Calculated properties

formula & symmetry & theory & largest Stoner factor \\
\hline
Sc3Co2Ge3 & Cmcm & linear response in LDA & 0.85 \\
monoclinic CoNi2Sn4 & C2/m, #12 & linear response in LDA & 0.69 \\
orthorhombic Zr2TiN3 & Immm, #71 & linear response in LDA & 0.59 \\